Computed values

Calculations on ThNaKCl6 (P-31c) with r2SCAN+rVV10 yield a volume of 31 Å³/atom. Calculations on Ga3Au4Sr2Sb (P-4m2) with r2SCAN meta-GGA yield a volume of 23 Å³/atom. With r2SCAN meta-GGA, we obtain for Au2PdZr (Pmmn) a volume of 17 Å³/atom. Calculations on Nb3Hf2MgN6 (C2/m) with r2SCAN meta-GGA yield a volume of 11 Å³/atom.